According to r2SCAN molecular dynamics, the recoil ejection of Cu from the surface of bare Cu(110) surface (kick 50° from the outward normal at a random open azimuth to the outermost Cu atom with 7 Cu-Cu bonds to the surface, 0.72 nm² cell at 0 K, single trajectory after a 10.89 eV recoil) (remark: may be off, as the trajectory didn't conserve energy well) has a local magnetic moment in the atomic spheres of the Cu at 13.96 fs of 0.00 μB, a local magnetic moment in the atomic spheres of the Cu at 28.53 fs of 0.00 μB, a local magnetic moment in the atomic spheres of the Cu at 43.4 fs of 0.00 μB, a local magnetic moment in the atomic spheres of the Cu at 60.38 fs of 0.00 μB, a local magnetic moment in the atomic spheres of the Cu at 79.55 fs of 0.00 μB and a local magnetic moment in the atomic spheres of the Cu at 103.18 fs of 0.00 μB.